Computed values

Task: estimate the r2SCAN result for LaYO2Se (P21/m) (at 600 K).
Answer: median phonon mean free path for heat conduction 12 nm, median velocity of the phonons responsible for heat conduction 2.5 km s⁻¹ and median relaxation time τ of the heat carriers 4.6 ps

Task: estimate the r2SCAN result for ordered Mg0.5Hg0.5S (Cm) (temperature: 300 K).
Answer: median phonon mean free path for heat conduction 9.7 nm, median velocity of the phonons responsible for heat conduction 2.0 km s⁻¹ and median relaxation time τ of the heat carriers 3.5 ps

Task: estimate the r2SCAN result for titanium pyroarsenate (P21/c) (temperature: 300 K).
Answer: median phonon mean free path for heat conduction 16 nm, median velocity of the phonons responsible for heat conduction 2.5 km s⁻¹ and median relaxation time τ of the heat carriers 6.4 ps

Q: What does r2SCAN give for BaSrSiO4 (P212121) (temperature: 600 K)?
A: The median phonon mean free path for heat conduction is 6.4 nm, the median velocity of the phonons responsible for heat conduction is 2.6 km s⁻¹ and the median relaxation time τ of the heat carriers is 2.2 ps.